Computed values

1. the reaction N2H4* → 2 NH2* on Ru(0001) precovered with 1.9 (MeCp) per nm², 1.59 nm² cell: rev-vdW-DF2 N···N distance in the TS, breaking bond 1.80 angstrom, imaginary frequency of the transition state (magnitude, rigid slab) 459 cm-1, total net Bader charge of the adsorbed species in the TS geometry -0.11 e, ΔZPE‡ (forward) -0.09 eV
2. the reaction N2H4* → 2 NH2* on Rh(111) precovered with 1.3 hfac per nm², 1.57 nm² cell, hfac: hexafluoroacetylacetonate: rev-vdW-DF2 N···N distance in the TS, breaking bond 2.34 angstrom, imaginary frequency of the transition state (magnitude, rigid slab) 126 cm-1, total net Bader charge of the adsorbed species in the TS geometry -0.09 e, ΔZPE‡ (forward) -0.17 eV
3. elementary step (CH3)2NNH2* → N(CH3)2* + NH2* over Mo(110) at a PhEt precoverage of 1.7 per nm², 1.75 nm² cell, PhEt: ethylbenzene: rev-vdW-DF2 (remark: the search may have missed a lower arrangement of the layer) N···N distance in the TS, breaking bond 1.80 angstrom, imaginary frequency of the transition state (magnitude, rigid slab) 560 cm-1, total net Bader charge of the adsorbed species in the TS geometry -0.24 e, ΔZPE‡ (forward) -0.10 eV
4. CH3N(CH3)NH* fragmentation step giving N(CH3)2* + NH* on a HfN(100) slab with an Hf/N mixed termination: rev-vdW-DF2 N···N distance in the TS, breaking bond 1.93 angstrom, imaginary frequency of the transition state (magnitude, rigid slab) 584 cm-1, total net Bader charge of the adsorbed species in the TS geometry -0.96 e, ΔZPE‡ (forward) -0.11 eV